Simulation summary

Cu$_{4}$Ag intermetallic [P4/nmm, tetragonal] | r²SCAN | enthalpy of formation 0.05 eV per atom
Cs$_{2}$SnTeS$_{2}$ [C2/m, monoclinic] | r2SCAN+rVV10 | enthalpy of formation -1.07 eV per atom
CrCo$_{7}$ intermetallic [Fm-3m, cubic] | r²SCAN | enthalpy of formation 0.13 eV per atom
RbFeNbSe3 [P21/m] | r²SCAN | enthalpy of formation -0.99 eV per atom
fluorite uranium(IV) oxide | r2SCAN+U | enthalpy of formation -3.68 eV per atom; vs expt.: formation enthalpy -1085 kJ/mol, or -3.7484 eV/atom (uraninite, 298.15 K, combustion calorimetry)
Yb$_{2}$P$_{2}$O$_{7}$ [C2/m, monoclinic] | r²SCAN | enthalpy of formation -2.89 eV per atom
C$_{24}$H$_{22}$Cl$_{2}$N$_{4}$O$_{6}$ [P-1, triclinic] | r2SCAN+rVV10 | enthalpy of formation -0.23 eV per atom
Y$_{2}$TaC$_{2}$ (yttrium tantalum carbide) [C2/c, monoclinic] | r²SCAN | enthalpy of formation -0.57 eV per atom
Ba$_{2}$PuTiO$_{6}$ (barium plutonium titanium oxide) [Fm-3m, cubic] | r²SCAN | enthalpy of formation -3.35 eV per atom
Y$_{3}$Ni$_{2}$Sn$_{4}$ intermetallic [C2/m, monoclinic] | r²SCAN | enthalpy of formation -0.60 eV per atom
Fr2NaAcBr6 [Fm-3m] | r2SCAN+rVV10 | enthalpy of formation -2.10 eV per atom
Sr$_{6}$TeSe$_{5}$ [C2/m, monoclinic] | r2SCAN+rVV10 | enthalpy of formation -2.32 eV per atom
MgAgGa$_{14}$ intermetallic [P4/mmm, tetragonal] | r²SCAN | enthalpy of formation 0.09 eV per atom
Sr$_{2}$Pt$_{4}$AgSb$_{3}$ (strontium platinum silver antimonide) [P-4m2, tetragonal] | r²SCAN | enthalpy of formation -0.79 eV per atom
Ti2CoGa [P4/mmm] | r²SCAN | enthalpy of formation -0.44 eV per atom
Sc$_{5}$Ni$_{4}$Pt intermetallic [P4/mmm, tetragonal] | r²SCAN | enthalpy of formation -0.63 eV per atom
Pb$_{2}$Mn$_{2}$CrO$_{9}$ (lead manganese chromium oxide) [P-1, triclinic] | r2SCAN+U | enthalpy of formation -1.73 eV per atom
K$_{3}$NaCd$_{2}$F$_{9}$ (potassium sodium cadmium fluoride) [P-3m1, trigonal] | r²SCAN | enthalpy of formation -2.59 eV per atom
Ba$_{2}$Pd$_{4}$Zn$_{3}$Ga intermetallic [P-4m2, tetragonal] | r²SCAN | enthalpy of formation -0.58 eV per atom
C$_{13}$H$_{14}$N$_{2}$O$_{3}$S [P-1, triclinic] | r2SCAN+rVV10 | enthalpy of formation -0.23 eV per atom
Co$_{2}$Ni$_{7}$Pt$_{2}$ intermetallic [C2/m, monoclinic] | r²SCAN | enthalpy of formation -0.04 eV per atom
YCo2Ga2B [P4/mmm] | r²SCAN | enthalpy of formation -0.47 eV per atom
Ni$_{4}$Cu$_{2}$Si$_{7}$ (nickel copper silicide) [C2/m, monoclinic] | r²SCAN | enthalpy of formation -0.31 eV per atom
Rb2KAlF6 [Fm-3m] | r²SCAN | enthalpy of formation -3.44 eV per atom
K2Hg2IrO6 [C2/m] | r²SCAN | enthalpy of formation -0.93 eV per atom
Sn$_{6}$Te$_{3}$SeS$_{2}$ [C2/m, monoclinic] | r2SCAN+rVV10 | enthalpy of formation -0.34 eV per atom
Ni$_{3}$Zn$_{2}$Al intermetallic [P-3m1, trigonal] | r²SCAN | enthalpy of formation -0.39 eV per atom
C$_{13}$H$_{16}$O$_{4}$ [P-1, triclinic] | r2SCAN+rVV10 | enthalpy of formation -0.28 eV per atom
BaMn$_{2}$Ga$_{9}$ intermetallic [P6/mmm, hexagonal] | r²SCAN | enthalpy of formation -0.22 eV per atom
Ti$_{5}$Fe$_{4}$Ir intermetallic [P4/mmm, tetragonal] | r²SCAN | enthalpy of formation -0.39 eV per atom
YMnCo$_{3}$B (yttrium manganese cobalt boride) [P6/mmm, hexagonal] | r²SCAN | enthalpy of formation -0.26 eV per atom
Sc$_{4}$Ga$_{3}$Si (scandium gallium silicide) [Pmm2, orthorhombic] | r²SCAN | enthalpy of formation -0.73 eV per atom